First-principles data

| formula | space group | theory | remark | migration energy E_m for 3D diffusion of H_i [eV] |
|---|---|---|---|---|
| TiBa3O5 | I4/mcm | r²SCAN (on a learned potential's structures, which DFT didn't relax again where its forces were small, with any size correction from that potential's own relaxations) | - | 1.343 |
| SrSiO3 | P-1 | r²SCAN (on a learned potential's structures, which DFT didn't relax again where its forces were small, with any size correction from that potential's own relaxations) | here with no correction for the supercell's size | 0.705 |